We ran DFT (r2SCAN) on V_{O}-mediated S_{O} diffusion in rock salt magnesium oxide (path: the lowest for long-range travel, charge +2) (remark: not checked against measurements) and found that its migration barrier at a hydrostatic volume change of -1.5% is 2.591 eV, its migration barrier at a hydrostatic volume change of +1.5% is 2.390 eV, its migration barrier at -2% biaxial strain in the (001) plane in the most favourable orientation is 2.675 eV, its migration barrier at +2% biaxial strain in the (001) plane in the most favourable orientation is 2.309 eV, its migration barrier at -1% strain under uniaxial stress along [110] in the most favourable orientation is 2.486 eV and its migration barrier at +1% strain under uniaxial stress along [110] in the most favourable orientation is 2.379 eV.
We ran DFT (r2SCAN) on V_{Ca}-mediated Ga_{Ca} diffusion in alpha-calcium fluoride (path: the lowest for long-range travel, charge -1) (remark: a rival form or path lies close; not checked against measurements) and found that its migration barrier at a hydrostatic volume change of -1.5% is 1.802 eV, its migration barrier at a hydrostatic volume change of +1.5% is 1.668 eV, its migration barrier at -2% biaxial strain in the (001) plane in the most favourable orientation is 1.653 eV, its migration barrier at +2% biaxial strain in the (001) plane in the most favourable orientation is 1.523 eV, its migration barrier at -1% strain under uniaxial stress along [110] in the most favourable orientation is 1.639 eV and its migration barrier at +1% strain under uniaxial stress along [110] in the most favourable orientation is 1.670 eV.
We ran DFT (r2SCAN) on Mo migration by the interstitial mechanism in 3C-SiC (F-43m) (path: the lowest for long-range travel, charge +1) (remark: not checked against measurements) and found that its migration barrier at a hydrostatic volume change of -1.5% is 1.686 eV, its migration barrier at a hydrostatic volume change of +1.5% is 1.677 eV, its migration barrier at -2% biaxial strain in the (001) plane in the most favourable orientation is 1.728 eV, its migration barrier at +2% biaxial strain in the (001) plane in the most favourable orientation is 1.699 eV, its migration barrier at -1% strain under uniaxial stress along [110] in the most favourable orientation is 1.685 eV and its migration barrier at +1% strain under uniaxial stress along [110] in the most favourable orientation is 1.713 eV.
We ran DFT (PBEsol) on V_{Ti}-mediated Ni_{Ti} diffusion in α-titanium (P63/mmc) (path: the lowest for long-range travel within one plane) (remark: a rival form or path lies close; this method missed its lab check) and found that its migration barrier at a hydrostatic volume change of -1.5% is 0.840 eV, its migration barrier at a hydrostatic volume change of +1.5% is 0.776 eV, its migration barrier at -2% biaxial strain in the (001) plane is 0.883 eV, its migration barrier at +2% biaxial strain in the (001) plane is 0.722 eV, its migration barrier at -1% strain under uniaxial stress along [100] in the most favourable orientation is 0.820 eV and its migration barrier at +1% strain under uniaxial stress along [100] in the most favourable orientation is 0.830 eV.
When V_{B}-mediated Y_{B} diffusion in c-boron nitride (path: the lowest for long-range travel, charge -3) is calculated with DFT (r2SCAN) (remark: not checked against measurements), the migration barrier at a hydrostatic volume change of -1.5% is 4.832 eV, the migration barrier at a hydrostatic volume change of +1.5% is 4.760 eV, the migration barrier at -2% biaxial strain in the (001) plane in the most favourable orientation is 4.957 eV, the migration barrier at +2% biaxial strain in the (001) plane in the most favourable orientation is 4.705 eV, the migration barrier at -1% strain under uniaxial stress along [110] in the most favourable orientation is 4.866 eV and the migration barrier at +1% strain under uniaxial stress along [110] in the most favourable orientation is 4.653 eV.
When Zr_{i} migration in zircon-type hafnium silicate (path: the lowest for long-range travel along one line, charge +2) is calculated with DFT (r2SCAN) (remark: not checked against measurements), the migration barrier at a hydrostatic volume change of -1.5% is 0.273 eV, the migration barrier at a hydrostatic volume change of +1.5% is 0.203 eV, the migration barrier at -2% biaxial strain in the (001) plane is 0.247 eV, the migration barrier at +2% biaxial strain in the (001) plane is 0.264 eV, the migration barrier at -1% strain under uniaxial stress along [100] in the most favourable orientation is 0.212 eV and the migration barrier at +1% strain under uniaxial stress along [100] in the most favourable orientation is 0.224 eV.
We ran DFT (r2SCAN) on Ti_{i} migration in hexagonal germanium dioxide (path: the lowest for long-range travel along one line, charge +4) (remark: a rival form or path lies close; not checked against measurements) and found that its migration barrier at a hydrostatic volume change of -1.5% is 1.138 eV, its migration barrier at a hydrostatic volume change of +1.5% is 1.129 eV, its migration barrier at -2% biaxial strain in the (001) plane is 1.119 eV, its migration barrier at +2% biaxial strain in the (001) plane is 1.113 eV, its migration barrier at -1% strain under uniaxial stress along [100] in the most favourable orientation is 1.132 eV and its migration barrier at +1% strain under uniaxial stress along [100] in the most favourable orientation is 1.099 eV.